Simulation summary

When Heusler Co2FeGe is calculated with HSE06+D3, the net magnetization is 1.50 Bohr magnetons per atom. When it is measured, the saturation moment per atom is 1.39 μB (at 4.2 or 5 K).